Calculated properties

Within r2SCAN+rVV10, a polar tetragonal (P4mm) BaTiO₃(001) slab between the (001) faces of two short-circuited platinum electrodes (17 cation planes thick, ending in BaO, at -2% biaxial strain, fcc Pt strained to fit the film, abrupt single-domain model, at the interface that the polarization points away from) (remark: not checked against measurements) is found to have an area-normalised count of contacts from film oxygen to electrode platinum of 6.6 per nm², a shortest distance from a film oxygen atom to an electrode platinum atom of 2.06 Å, a ⟨d⟩ of O(film)–Pt(electrode) contacts of 2.06 Å, an area-normalised count of contacts from film barium to electrode platinum of 33.1 per nm², a shortest distance from a film barium atom to an electrode platinum atom of 2.95 Å and a ⟨d⟩ of Ba(film)–Pt(electrode) contacts of 3.57 Å.